DFT results

## Pca2_1 Hf0.5Zr0.5O2 (100) slab in vacuum (6 cation layers), polar axis c, Hf and Zr in alternate planes, 1×2 cell, bare, doped with 1 La for Hf and 1 F for O per 51 Å² cell, dopants in the second cation layer at the face with the lower vacuum level before doping
LDA on r2SCAN+rVV10 geometries results
remark: the same calculation in r2SCAN+rVV10 missed its lab check
seg. energy w.r.t. mid-film (negative means favorable): -0.644 eV per La

## Pca2_1 HfO2 (010) slab in vacuum (6 cation layers), polar axis c, 2×1 cell, bare, doped with 2 La for Hf and 1 O vacancy per 53 Å² cell, dopants in the outermost cation layer at the face with the higher vacuum level before doping
r2SCAN on r2SCAN+rVV10 geometries results
remark: the same calculation in r2SCAN+rVV10 missed its lab check; includes a lasting rearrangement of the host; includes the doped film's leaving its phase with the dopants in the middle
seg. energy w.r.t. mid-film (negative means favorable): -0.306 eV per La